## Σ77 (645)[11-2] symmetric tilt grain boundary in bcc W
r²SCAN results
remark: not checked against measurements
work of separation to the crystal's plain, relaxed faces: 5.16 J/m²
work of cleaving the perfect crystal on the boundary's planes: 7.88 J/m²